Computed values

At the DFT (r2SCAN) level, Si: silicon with 2 B added and 3 Si removed, in charge state −2, structure e47b83 shows an energy from the start of -0.28 eV.